Compound, System, Method, Remark, Reactive adsorption energy from the gas (negative if exothermic) [eV]
HfCp(NMe2)3 adsorbed on bare rutile SnO2(110), "coverage 0.78 per nm², reacted: split into HfC9H17N2 (on O) and C2H6N (on Sn), 1 Hf-N bond opened", RPBE-D3//r2SCAN+rVV10, not checked against measurements; depends on the slab's thickness; other products may be lower, -2.47
CF adsorbed on bare TiN(100), "coverage 0.86 per nm², reacted: split into C (on N and Ti) and F (on Ti), 1 C-F bond opened", r2SCAN+rVV10, this method missed its lab check; other products may be lower, -5.14
SiH2 adsorbed on OH-terminated amorphous Al2O3 (7.2 OH nm⁻²), "coverage 0.90 per nm², reacted: SiOH3 (with OH from the surface, on Al)", HSE06-D3//r2SCAN+rVV10, "not checked against measurements; one small patch, and a learned potential made the glass; the surface is metastable, as it has a lower form; other products may be lower", -2.35
"atomic N adsorbed on chlorinated monoclinic HfO2(-111), with 2.3 terminal Cl and 6.9 bridging Cl per nm²", "coverage 0.76 per nm², reacted: NCl (with Cl from the surface, on Hf)", RPBE-D3//r2SCAN+rVV10, not checked against measurements; other products may be lower, -1.94
AlMe2Cl adsorbed on α-cristobalite SiO2(101) with 4.9 Cl per nm², "coverage 0.61 per nm², reacted: split into AlCH3Cl2 (with Cl from the surface, on Cl) and CH3 (on Si), 1 Al-C bond opened", r2SCAN+rVV10, "not checked against measurements; counts from the monomer, though the vapour can be largely dimers; other products may be lower", -1.35
CF2 on the Si0.5Ge0.5(100) surface bearing OH on Si and H on Ge of every dimer in the alternate-side configuration, "coverage 0.82 per nm², reacted: its C on 1 Ge and 1 Si, inserted into a surface bond, and in the surface 1 Ge-Si bond opened", ωB97M-V//r2SCAN+rVV10, not checked against measurements; one random arrangement of the alloy; other products may be lower, -2.44
"HCl/Ir(111), clean surface", "coverage 0.98 per nm², reacted: split into Cl (on Ir) and H (on Ir), 1 Cl-H bond opened", vdW-DF2, the same calculation in r2SCAN+rVV10 missed its lab check; other products may be lower, -0.86
"SiH2Cl2/Si(100)-p(2×2), clean surface with buckled dimers", "coverage 0.85 per nm², reacted: split into SiH2Cl (on Si) and Cl (on Si), 1 Si-Cl bond opened", r2SCAN+rVV10, this method missed its lab check; other products may be lower, -2.38
"SOCl2/Cu(111), clean surface", "coverage 1.14 per nm², reacted: split into SO (on Cu) and 2 × Cl (on Cu), 2 S-Cl bonds opened", vdW-DF2, the same calculation in r2SCAN+rVV10 missed its lab check, -2.98
"Ti(NMe2)4 adsorbed on Ge(100)-(2×1), with one Cl on each dimer atom", "coverage 0.78 per nm², reacted: split into TiC6H18N3Cl (with Cl from the surface, unbound) and C2H6N (on Ge), 1 Ti-N bond opened", HSE06-D3//r2SCAN+rVV10, not checked against measurements; other products may be lower, -1.39
SiHCl3 adsorbate on a bare β-Ga2O3(010) slab, "coverage 0.73 per nm², reacted: split into SiHCl2 (on Ga and O) and Cl (on Ga), 1 Si-Cl bond opened", RPBE-D3//r2SCAN+rVV10, "not checked against measurements; the surface is metastable, as it has a lower form; other products may be lower", -2.66
"tricarbonyl(2,3-dimethylbutadiene)ruthenium adsorbed on bare Ru(0001)", "coverage 0.99 per nm², reacted: split into RuC8H10O2 (on Ru) and CO (on Ru), 3 Ru-C bonds opened and 1 Ru-O bond formed", vdW-DF2, the same calculation in r2SCAN+rVV10 missed its lab check; other products may be lower, -1.73
HCl on β-Si3N4(10-10) with surface coverages of 4.5 NH2/nm² and 4.5 NH/nm², "coverage 0.76 per nm², reacted: split into Cl (unbound) and H (on N), 1 Cl-H bond opened", rev-vdW-DF2//r2SCAN+rVV10, not checked against measurements; other products may be lower, -1.46
SiH4 adsorbed on bare RuAl(110), "coverage 1.00 per nm², reacted: split into SiH2 (on Ru) and 2 × H (on Ru), 2 Si-H bonds opened", rev-vdW-DF2, the same calculation in r2SCAN+rVV10 missed its lab check, -2.87
AlHMe2 adsorbed on bare W(110), "coverage 0.88 per nm², reacted: split into AlCH4 (on W) and CH3 (on W), 1 Al-C bond opened", rev-vdW-DF2, "the same calculation in r2SCAN+rVV10 missed its lab check; counts from the monomer, though the vapour can be largely dimers; other products may be lower", -3.42
SiHCl3 adsorbed on the clean Si-Co-Si-terminated CoSi2(111) surface, "coverage 0.91 per nm², reacted: split into SiCl2 (on Co and Si), H (on Si) and Cl (on Co and Si), 1 Si-H and 1 Si-Cl bonds opened", rev-vdW-DF2, not checked against measurements; other products may be lower, -1.12
"InCl3/C54-TiSi2(001), clean surface", "coverage 0.64 per nm², reacted: split into In (on Si) and 3 × Cl (on Ti), 3 In-Cl bonds opened", r2SCAN+rVV10, "not checked against measurements; the thin slab distorts; counts from the monomer, though the vapour can be largely dimers; the surface is metastable, as it has a lower form; other products may be lower", -5.07
H2S/4H-SiC(11-20) (bare), "coverage 0.93 per nm², reacted: split into SH (on Si) and H (on C), 1 S-H bond opened", RPBE-D3//r2SCAN+rVV10, the same calculation in r2SCAN+rVV10 missed its lab check; other products may be lower, -2.89
AlCl3 on hydroxylated wurtzite-phase ZnO(0001) carrying 5.6 μ-OH groups per nm², "coverage 0.92 per nm², reacted: split into AlCl2 (on O and Zn) and Cl (on Zn), 1 Al-Cl bond opened", rev-vdW-DF2//r2SCAN+rVV10, "not checked against measurements; the slab has an unscreened polarization field; counts from the monomer, though the vapour can be largely dimers; other products may be lower", -4.56
SiMe3(NHSiMe3) adsorbed on bare AlN(10-10), "coverage 0.59 per nm², reacted: split into Si2C5H16N (on Al and N) and CH3 (on Al), 1 Si-C bond opened", RPBE-D3//r2SCAN+rVV10, not checked against measurements; other products may be lower, -3.48
"Hf(NMe2)4 adsorbed on hydroxylated bixbyite In2O3(111), with 3.4 bridging OH per nm²", "coverage 0.56 per nm², reacted: HfC8H25N4 (with H from the surface, on In and O)", rev-vdW-DF2//r2SCAN+rVV10, not checked against measurements; other products may be lower, -2.18
HBr adsorbate on a bare β-Mo2N(001) slab, "coverage 0.69 per nm², reacted: split into Br (on Mo) and H (on Mo), 1 Br-H bond opened", rev-vdW-DF2, "the same calculation in r2SCAN+rVV10 missed its lab check; the surface is metastable, as it has a lower form; other products may be lower", -2.66
"Si(nPr)Cl3 adsorbed on bare θ-TaN(0001), ending in Ta", "coverage 1.12 per nm², reacted: split into SiC3H7 (on Ta) and 3 × Cl (on Ta), 3 Si-Cl bonds opened", vdW-DF2, "the same calculation in r2SCAN+rVV10 missed its lab check; the surface is metastable, as it has a lower form; other products may be lower", -5.64
nitrogen atom adsorbed on the clean (10-10) facet of GaN, "coverage 1.01 per nm², reacted: N2 (with N from the surface, unbound)", RPBE-D3//r2SCAN+rVV10, not checked against measurements; other products may be lower, -4.16